Compound  Symmetry  System  Method  Remark  Result
the gas-phase dissociation SiMe(NEt2) → SiMe + NEt2  -  -  r2SCAN-D4//ωB97X-D3(BJ)  not checked against measurements  bond dissociation energy at 0 K 3.72 eV
bare a-Al<sub>2</sub>O<sub>3</sub>  -  reaction HfCl4 → HfCl3* + Cl* at a full inhibitor layer of (dimethylamino)trimethylsilane (bound by SiMe3(NMe2) → SiC4H12N* + CH3*; 0.9 per nm²), cell footprint 1.11 nm²  r2SCAN+rVV10  an unconfirmed saddle; one patch of a glass that a learned potential made  Bader charge of the reacting Al atom at the transition state 2.58 e; Bader charge of the reacting O atom at the transition state -1.71 e; Bader charge of the reacting Hf atom at the transition state 2.55 e; Bader charge of the reacting Cl atom at the transition state -0.70 e
DMA on clean W(110)  -  not dissociated, surface concentration 0.88E14 cm-2  rev-vdW-DF2  the same calculation in r2SCAN+rVV10 missed its lab check  adsorption energy (negative if bound) -1.40 eV
the product complex of the gas-phase reaction Al(CH3CH(CH3)O)(CH3)2 + SiH(OSiH3)3 → AlH(CH3CH(CH3)O)(CH3) + Si(CH3)(OSiH3)3  -  singlet; second reactant: a molecular model of a hydride; surface modeled: silica  ωB97X-D3(BJ)  -  Si-C distance (bond that the reaction forms) 1.83 Å; Si-C Mayer bond order (bond that the reaction forms) 1.25
amorphous Al<sub>2</sub>O<sub>3</sub> film on amorphous SiO<sub>2</sub>  -  O atom (bonded to 2 Si at 1.55 to 1.68 Å with an angle of 146°; 2.4 Å from the defect's centre; 6.4 Å into the amorphous SiO2 from the interface) at an O vacancy (charge +2; 5.9 Å into the amorphous SiO2 from the interface) in a stack  HSE06 ΔSCF  atoms' shifts narrowly missed their lab check; one small model of the interface  core-level O 1s binding-energy shift (relative to the same atom without the defect) 3.35 eV
gas-phase reaction SiMe3(OEt) + NH3 → SiMe3(NH2) + EtOH  -  -  transition-state theory on r2SCAN-D4//PBE0-D3(BJ)  not checked against measurements; the barrier from the reactants' complex may be much higher  log10 of the rate per molecule in s⁻¹ under 100 Pa of the co-reactant (200 °C) -13.1; log10 of the rate per molecule in s⁻¹ under 100 Pa of the co-reactant (300 °C) -10.4; log10 of the rate per molecule in s⁻¹ under 100 Pa of the co-reactant (400 °C) -8.6
gas-phase dissociation TeMe2⁺ → TeMe + CH3⁺  -  -  ωB97M-V//ωB97X-D3(BJ)  not checked against measurements  dissociation energy at 0 K 4.15 eV
SiClCH3 adsorbed on Si-terminated t-WSi2(112)  -  -  optB88-vdW//rev-vdW-DF2  the same calculation in rev-vdW-DF2 missed its lab check  formation energy (against CH4(g), SiH4(g), HCl(g) and H2(g)) -1.43 eV
wet-etch reaction in which aqueous OH⁻ breaks the Si-Si bond of silicon modeled as a SiH(SiH<sub>3</sub>)(OH)-SiH<sub>3</sub> cluster  -  3 added explicit waters, c(etchant) = 1 mol/L, along the associative path  LC-ωPBE-D3(BJ)/SMD//B3LYP-D4  this method missed its lab check; the change with temperature is unreliable  log10 of the Eyring rate per bond in s⁻¹ (80 °C, 1 mol/L of etchant) 4.8
CH3C(C)N/Mo(321)  -  -  r2SCAN+rVV10//rev-vdW-DF2  the same calculation in rev-vdW-DF2 missed its lab check  formation energy (against CH4(g), NH3(g) and H2(g)) 1.83 eV
wurtzite AlN(0001) film sandwiched between two W(110) electrodes under short-circuit boundary conditions  -  single-domain film of 10 cation layers, sharp interfaces, bcc W electrodes strained to the film lattice  LDA on r2SCAN+rVV10 geometries  the same calculation in r2SCAN+rVV10 missed its lab check; includes any change in the interface's bonding  change in the electron barrier on polarization switching (pointing away from the electrode minus toward it) -0.81 eV
amorphous HfO<sub>2</sub> surface bearing 6.7 OH groups per nm²  -  reaction O-H* + Hf(NMe2)4 → O-Hf(NMe2)3* + HNMe2 (Hf(NMe2)4 = tetrakis(dimethylamido)hafnium) at a full inhibitor layer of iodoethane (bound by EtI → C2H5* + I*; 1.7 per nm²), cell footprint 1.19 nm²  r2SCAN+rVV10  not checked against measurements; one patch of a glass that a learned potential made; other bonds change too  transition-state energy (relative to the separated reactants) -1.67 eV; shift of the transition-state energy by the inhibitor (inhibited less uninhibited surface, each at its best site) 0.38 eV; reaction energy (from the separated reactants to the adsorbed products) -2.43 eV; reaction energy (from the separated reactants to the separated products) -1.30 eV
reaction GeH<sub>2</sub>(OH<sub>2</sub>)(g) → GeH<sub>2</sub>(g) + H<sub>2</sub>O(g)  -  -  PBE0-D3(BJ)//ωB97X-D3(BJ)  not checked against measurements  bond dissociation energy at 0 K 0.52 eV
AlB2-type ZrB<sub>2</sub>  P6/mmm, No. 191  r2SCAN-optimized geometry  HSE06 hybrid DFT  -  ballistic conductance per area (across the (0001) plane) 0.316 ×10¹⁵ S/m²; ballistic conductance per area (across the (10-10) plane) 0.335 ×10¹⁵ S/m²; ballistic conductance per area (across the (11-20) plane) 0.336 ×10¹⁵ S/m²; ballistic conductance per area (across the (10-11) plane) 0.335 ×10¹⁵ S/m²
pristine Cu(111)  -  reaction RuO4 → RuO3* + O* at a full inhibitor layer of ethanethiol (bound by EtSH → C2H5S* + ½ H2; 6.1 per nm²), less one molecule per cell,, surface cell area 1.48 nm², p = 10 Pa  transition-state theory on optB88-vdW//r2SCAN+rVV10  not checked against measurements; from a constrained structure, not a true saddle; the product can fall back, so it assumes a further step that takes 1 s; with estimated vibrations  log10 of the net rate per site in s⁻¹, ignoring competing reactions (150 °C) -9.1; log10 of the net rate per site in s⁻¹, ignoring competing reactions (250 °C) -7.3; log10 of the net rate per site in s⁻¹, ignoring competing reactions (350 °C) -6.0
TeO(OH)<sub>2</sub>⁻ + O dissociation channel of electron attachment to an isolated TeO<sub>2</sub>(OH)<sub>2</sub> molecule  -  -  PBE0-D3(BJ)//ωB97X-D3(BJ)  not checked against measurements  thermochemical threshold energy at 0 K 0.84 eV
layered hexagonal AlN alloyed with Mg and Ti (12.5% and 12.5% of the cation sublattice, respectively), flat layers imposed  -  zero external stress, random alloy modelled by one Al<sub>36</sub>Mg<sub>6</sub>Ti<sub>6</sub>N<sub>48</sub> SQS  r2SCAN+rVV10  -  effective coordination number of Al 4.6; mean bond length of Al 1.952 Å; effective coordination number of Ti 4.7; mean bond length of Ti 1.979 Å; effective coordination number of Mg 4.9; mean bond length of Mg 2.076 Å
ferroelectric orthorhombic ZrO<sub>2</sub>  -  bismuth dopant on a zirconium site (Bi<sub>Zr</sub>), Δμ<sub>i</sub> = 0 for all elements, relative to the elemental phases  rev-vdW-DF2 with HSE06 band edges  not checked against measurements  formation energy with Fermi level in mid gap 7.35 eV; most stable charge with Fermi level in mid gap -1 e
4H-SiC  P6<sub>3</sub>mc, No. 186  interstitial nitrogen (N<sub>i</sub>), 4H polytype, charge 0, spin 1/2, about Cs symmetry, nucleus: Si with 4 C at 1.79 to 1.88 Å, 1.79 Å from the atom with the most spin, mean of 2 alike  DD-PBE0 on HSE06 geometries  the isotropic part lacks core polarization  isotropic ²⁹Si hyperfine coupling a 32.2 MHz; axial ²⁹Si hyperfine coupling b (A∥ = a + 2b) 0.82 MHz
amorphous In-Ga-Zn oxide (In:Ga:Zn = 2:1:1)  -  O atom (bonded to 3 In and 1 Zn; 3.50 Å from the defect) at an O vacancy (charge 0; the missing O was bonded to 2 In, 1 Ga and 1 Zn; nearest metals Zn at 1.4 Å, In at 2.3 Å, In at 2.4 Å, Ga at 2.4 Å and Zn at 3.5 Å)  r2SCAN meta-GGA  not checked against measurements; a learned potential made the glass; it may ionize in a larger cell; with the core hole its sign may differ  initial-state O 1s binding-energy shift (relative to its element's mean in the defect-free film) -0.30 eV; initial-state O 1s binding-energy shift (relative to the same atom without the defect) -0.25 eV
isolated Fe⁰–Ag⁰ atom pair  -  classical trajectories on the repulsive branch of the lowest potential curve found, at the stated c.m. energy  scalar-relativistic MP2  not checked against measurements; less sure, as one determinant describes the pair poorly  momentum-transfer cross section (at 100 eV) 4.05 Å²; momentum-transfer cross section (at 300 eV) 2.51 Å²; momentum-transfer cross section (at 1000 eV) 1.39 Å²; momentum-transfer cross section (at 3000 eV) 0.755 Å²
a free-standing (0001) film of 5 cation layers cut from wurtzite (P63mc) AlN  -  bare, faces named by its polarization as cut  HSE06 on r2SCAN+rVV10 geometries  not checked against measurements; the film left that phase as it relaxed, and what it became depends on the search; the k-mesh can miss a band edge  ionisation energy (polarization's positive face) 5.88 eV; ionisation energy (polarization's negative face) 5.93 eV; electron affinity (polarization's positive face) 1.04 eV; electron affinity (polarization's negative face) 1.08 eV; calculated band gap (counting any surface states) 4.85 eV
H atom loss from gaseous RhH<sub>3</sub> to form RhH<sub>2</sub>  -  -  B2GP-PLYP-D3(BJ)//ωB97X-D3(BJ)  not checked against measurements  bond dissociation energy at 0 K 2.87 eV
amorphous 10:1:1 indium-gallium-zinc oxide  -  In atom (bonded to 5 O; 2.83 Å from the defect) at an O vacancy holding one H (charge -1; as H on metal; the missing O was bonded to 2 In and 1 Ga; nearest metals Ga at 2.0 Å, In at 2.7 Å, In at 3.0 Å, In at 3.1 Å and In at 3.4 Å)  LAK on r2SCAN geometries  such values missed their lab check, which had only other elements; a learned potential made the glass; it may ionize in a larger cell; metals trap two of the electrons, and in HSE06 such forms are almost never as stable as charge +1; includes a lasting rearrangement of the glass  quadrupole coupling C_Q of ¹¹⁵In -182 MHz
a-InGaZnO<sub>4</sub> (cooling rate 3 K/ps)  -  O atom (neighbours Ga at 1.86 Å (which has 4 O), Zn at 2.02 Å (4 O), Zn at 2.08 Å (4 O), Zn at 2.17 Å (4 O); 2.56 Å from the defect) at an O vacancy (charge +2; the missing O was bonded to 1 In and 2 Ga; nearest metals Ga at 2.4 Å, Zn at 2.7 Å, Ga at 2.7 Å, In at 2.8 Å and Zn at 2.8 Å), 1 eV smearing, energy calibration from the experimental ZnO peak position  r2SCAN with half a core hole  such values missed their lab check; a learned potential made the glass  peak energy of the O K-edge absorption (5th of 5 peaks) 546.8 eV
anti-CdI2-type Ti2O  P-3m1  r2SCAN structure  HSE06 hybrid DFT  -  product ρλ of resistivity and mean free path (constant mean free path, along a) 20.4 ×10⁻¹⁶ Ω m²; product ρλ of resistivity and mean free path (constant mean free path, along c) 11.0 ×10⁻¹⁶ Ω m²; product ρλ of resistivity and mean free path (constant mean free path, from the conductivity's mean over directions) 15.9 ×10⁻¹⁶ Ω m²
the reaction CCHCHCHCHO* + O* → CCHCHCHCO* + OH* on Ni(111)  -  -  harmonic transition-state theory on rev-vdW-DF2  this method missed its lab check on barriers  log10 of the forward rate constant in s⁻¹ (200 °C, per site at unit coverages) -0.7; log10 of the forward rate constant in s⁻¹ (300 °C, per site at unit coverages) 1.8; log10 of the forward rate constant in s⁻¹ (400 °C, per site at unit coverages) 3.6; log10 of the backward rate constant in s⁻¹ (300 °C, per site at unit coverages) 0.3
bare Si(100), with buckled dimers (p(2×2))  -  N atom (bonded to 2 N) of intact adsorbed benzotriazole, coverage 0.85 per nm²  r2SCAN+rVV10  -  shortest bond length N-N 1.32 Å; longest bond length N-N 1.34 Å; height above the adsorbate-free surface's top heavy atom 2.0 Å
interstitial Al atom in a-SiOₓ (x = 1.75)  -  q = +2, midgap Fermi level, mean over the most stable site in each supercell  DD-PBE0 on r2SCAN geometries  not checked against measurements; the glass is a bond-switching model  solution energy (against a free Al atom) 0.46 eV
NO adsorbed on Ni/Si-terminated NiSi(111)  -  -  detailed balance with unit sticking on optB88-vdW//rev-vdW-DF2  the same calculation in rev-vdW-DF2 missed its lab check on binding energies  log10 of the desorption rate constant in s⁻¹ (200 °C) -12.4; log10 of the desorption rate constant in s⁻¹ (300 °C) -7.2; log10 of the desorption rate constant in s⁻¹ (400 °C) -3.6
the gas-phase dissociation SnCl3(OCH2CF3)⁺ → SnCl3 + OCH2CF3⁺ (rearranged)  -  -  ωB97M-V//ωB97X-D3(BJ)  not checked against measurements  dissociation energy at 0 K 0.47 eV
SiO<sub>2</sub>(101) (α-cristobalite, 4.9 single silanols/nm²)  -  band of the antisymmetric C-H stretch of CH3 bonded to C (2 modes per cell) at the reacting site after the step O-H* + Si(nPr)(OMe)3 → O-Si(nPr)(OMe)2* + MeOH, cell covering 1.6 square nanometres  DFT (PBEsol)  not checked against measurements; the product may have lower forms  infrared intensity (per cell, field normal to the surface) 18 km/mol